Calculated properties

transition-state theory on rev-vdW-DF2//r2SCAN+rVV10 run on clean molybdenum (110) surface, MoO2Cl2 adsorbed on a full inhibitor layer of hexanethiol (bound by HexSH → C6H13S* + ½ H2; 5.9 per nm²), 1.54 nm² of surface per supercell (remark: not checked against measurements; it binds more strongly between the inhibitors; with estimated vibrations) finished: log10 of the rate constant of molecular desorption in s⁻¹ (250 °C) = 12.3
r2SCAN+rVV10 run on clean tungsten (110) surface, reaction Hf(NMe2)4 → C8H23HfN4* + H* (by C-H scission; Hf(NMe2)4 = tetrakis(dimethylamido)hafnium) at a full inhibitor layer of butanethiol (bound by BuSH → C4H9S* + ½ H2; 6.1 per nm²), less one molecule per cell,, 1.48 nm² of surface per supercell (remark: not checked against measurements; a product has no bond to the surface, and might desorb; the reference layer relaxed to a lower form) finished: reaction energy (from the separated reactants to the adsorbed products) = 0.34 eV
ωB97M-V//r2SCAN+rVV10 run on a-HfO₂ (6.7 OH/nm²), reaction O-H* + HfCl4 → O-HfCl3* + HCl at a full inhibitor layer of methanethiol (bound by MeSH + OH* → CH3S* + H2O; 3.3 per nm²), less one molecule per cell,, 1.19 nm² of surface per supercell (remark: not checked against measurements; one patch of a glass that a learned potential made) finished: reaction energy (from the separated reactants to the separated products) = -0.61 eV
transition-state theory on r2SCAN+rVV10 run on clean platinum (111) surface, reaction MoCl5 → MoCl4* + Cl* at a full inhibitor layer of pyridine (bound by pyridine → C5H4N* + ½ H2; 4.2 per nm²), less one molecule per cell,, lateral cell area 1.67 nm², under 10 Pa of gas (remark: not checked against measurements; an unconfirmed saddle; the inhibitors move aside, over an unknown barrier; the product can fall back, so it assumes a further step that takes 1 s; with estimated vibrations) finished: log10 of the net rate per site in s⁻¹, ignoring competing reactions (250 °C) = -0.4, log10 of the net rate per site in s⁻¹, ignoring competing reactions (400 °C) = -0.2, log10 of the net rate per site in s⁻¹, ignoring competing reactions (550 °C) = -0.3